First-principles data

With HSE06 on r2SCAN geometries, we obtain for an H atom (neighbours Zn at 1.75 Å (which has 3 O), In at 2.03 Å (4 O); nearest O at 2.79 and 2.82 Å) at an O vacancy holding one H (charge +1; as H on metal; the missing O was bonded to 2 In and 2 Zn; nearest metals Zn at 2.0 Å, Zn at 2.0 Å, In at 2.2 Å, In at 2.9 Å and Zn at 3.2 Å) in amorphous In-Zn oxide (In:Zn = 1:5) (remark: such values missed their lab check, which had only other elements; a learned potential made the glass) a quadrupole coupling C_Q of ²H of 0.040 MHz and a field-gradient asymmetry η of 0.50.